bixbyite In2O3 in Ia-3, Cu on In's site, S6-symmetric In site, charge +2; HSE06; separation between the copper atom and each of its 6 nearest oxygen atoms: 1.95 Å; harmonic copper–oxygen stretch constant for the 6 closest oxygen atoms: 5.2 eV/Å²
β-Ga2O3 in C2/m, Cu on Ga's site, octahedral Ga site, neutral, 2 unpaired electrons; PBEsol; Cu–O distance (5th to 6th nearest O atoms): 2.06 Å; Cu–O stretching force constant for the 5th to 6th nearest O atoms: 2.4 eV/Å²